With r²SCAN, we obtain for Li2SnS2 in #164 an electronic permittivity of 7.01, a lowest optical vibration at Γ of 47 cm⁻¹, a highest vibration at Γ, with the longitudinal shift of 426 cm⁻¹, a lowest polar vibration of 47 cm⁻¹ and a static birefringence of 6.52.

With r²SCAN, we obtain for SmTaO4 in Cmc21 an electronic permittivity of 4.59, a lowest optical vibration of 61 cm⁻¹, a highest vibration at Γ, with the longitudinal shift of 882 cm⁻¹, a largest principal refractive index of 2.18 and a largest principal Born charge of Ta of 7.76 e.

Calculations on LaGdCuO4 in Pbcm with HSE06, on the structure from r2SCAN+U yield an electronic permittivity of 4.71.

With r²SCAN, we obtain for calcium metatantalate in #162 an electronic permittivity of 3.97, a lowest optical vibration at Γ of -30 cm⁻¹ and a highest vibration at Γ, with the longitudinal shift of 760 cm⁻¹.